Simulation summary

Task: estimate the DFT-r2SCAN result for the (001) surface plane of tetragonal BaPr₂Te₂F₄ (I4/mmm) (remark: 4f levels left out).
Answer: ionization potential 6.18 eV

Task: estimate the DFT-r2SCAN result for the (100) surface plane of cubic NaAuGe₂Cl₆ (Pa3̄).
Answer: ionization potential 7.60 eV

Task: estimate the r2SCAN+rVV10 result for the (120) surface plane of tetragonal ordered In₀.₈Ga₀.₂N (I4̄).
Answer: ionization potential 5.46 eV

Task: estimate the DFT-r2SCAN result for the (011) surface plane of orthorhombic LiBO₂ (Pnma).
Answer: ionization potential 6.52 eV